Computed values

hexagonal LaGa$_2$ (10$\bar{1}$2) grown on tetragonal ZnSnSb$_2$ (110)
functional: r²SCAN+rVV10
remark: this method failed a lab check: work of separation
work of separation W$_{sep}$: 1.74 J/m^2

cubic DyH$_2$ (111) on tetragonal HfO$_2$ (101)
functional: r²SCAN+rVV10 with HSE06 band edges
remark: this method failed a lab check: a barrier's change between two metals on one substrate; 4f levels left out
Schottky barrier Φ$_n$: 1.51 eV
Schottky barrier Φ$_p$: 4.80 eV